Q: What does LDA give for Bi$_{3}$SbTe$_{6}$ in R3m (-0.5% biaxial strain in the (0001) plane)?
A: The average volume per atom is 33 Å³/atom.